crystal; system; theory; remark; result
amorphous HfO2 with 6.7 F per nm²; inhibitor layer of (dimethylamino)trimethylsilane (bound by SiMe3(NMe2) + F* → C2H6N* + SiC3H9F), 1.19 nm² cell; r2SCAN+rVV10; "this method missed its lab check on layers' densities and losses; another form might fill its gaps; one patch of a glass that a learned potential made; the slab has a lower form; this layer may not form"; saturation coverage (until sites run out or further molecules gain over 0.8 eV less than the first) 2.5 molecules per nm²
bare molybdenum(110); inhibitor layer of butanal (bound by butanal → C4H7O* + ½ H2), supercell area of 1.54 nm²; r2SCAN+rVV10; this method missed its lab check on layers' densities and losses; saturation coverage (until sites run out or further molecules gain over 1.9 eV less than the first) 5.9 molecules per nm²
amorphous SiO2 with 4.1 OH/nm²; inhibitor layer of p-toluidine (bound by toluidine + OH* → C7H8N* + H2O), supercell area of 1.45 nm²; optB88-vdW//r2SCAN+rVV10; "r2SCAN+rVV10 missed its lab check on layers' densities and losses; one patch of a glass that a learned potential made; the full layer is unfavourable at 200 °C and 100 Pa; the slab has a lower form; this layer may not form"; saturation coverage (until sites run out or further molecules gain over 0.5 eV less than the first) 3.4 molecules per nm²
bare tungsten(110); inhibitor layer of chlorotrimethylsilane (bound by SiMe3Cl → SiC3H9* + Cl*), supercell area of 1.48 nm²; RPBE//r2SCAN+rVV10; "r2SCAN+rVV10 missed its lab check on layers' densities and losses; its electronic state is in doubt"; saturation coverage (until sites run out or further molecules gain over 0.6 eV less than the first) 2.0 molecules per nm²
amorphous Al2O3 with 7.2 OH per nm²; inhibitor layer of dichlorodimethylsilane (bound by SiMe2Cl2 + H* → SiC2H6Cl* + HCl), 1.11 nm² cell; ωB97M-V//r2SCAN+rVV10; "r2SCAN+rVV10 missed its lab check on layers' densities and losses; one patch of a glass that a learned potential made; the slab has a lower form"; saturation coverage (until sites run out or further molecules gain over 1.0 eV less than the first) 3.6 molecules per nm²
bare TiN(100); inhibitor layer of 1-octanethiol (bound by OctSH → C8H17S* + ½ H2), 1.78 nm² cell; rev-vdW-DF2//r2SCAN+rVV10; "r2SCAN+rVV10 missed its lab check on layers' densities and losses; the layer may not be full"; saturation coverage (until sites run out or further molecules gain over 1.0 eV less than the first) 5.6 molecules per nm²
amorphous Si3N4 with 4.3 NH2 and 4.3 NH per nm²; inhibitor layer of pivalic acid (bound by tBuCOOH + NH2* → C5H9O2* + NH3), 1.16 nm² cell; rev-vdW-DF2//r2SCAN+rVV10; "r2SCAN+rVV10 missed its lab check on layers' densities and losses; one patch of a glass that a learned potential made; the slab has a lower form"; saturation coverage (until sites run out or further molecules gain over 0.6 eV less than the first) 2.6 molecules per nm²
bare copper(110); inhibitor layer of (dimethylamino)trimethylsilane (bound by SiMe3(NMe2) → SiC5H14N* + ½ H2), supercell area of 1.08 nm²; r2SCAN+rVV10; this method missed its lab check on layers' densities and losses; saturation coverage (until sites run out or further molecules gain over 0.5 eV less than the first) 1.9 molecules per nm²